According to N12, Ni6CuGe [P-6m2] (+2% uniaxial strain along [1-100]) has a density of states N(E) averaged over approximately EF ± 0.2 eV of 1.261 states/eV per atom, a spin polarization ratio near the Fermi energy of -35.30 % and a largest local magnetic moment (spin contribution) of 0.200 μB.